DFT results

Calculations on gallium incorporated on the silicon sublattice next to magnesium incorporated on the silicon sublattice in alpha-quartz SiO<sub>2</sub> (P3<sub>2</sub>21, no. 154) (in its lowest form at each charge) with DFT-HSE06 (remark: the pair may not be bound; depends on the cell's size; its two charges lie on unlike sites or axes; not checked against measurements) yield a pressure derivative of the (-1/-2) level position above the valence-band maximum of -71 meV/GPa and a pressure coefficient of the (-1/-2) transition level relative to the conduction band, as depth below the CBM of 176 meV/GPa.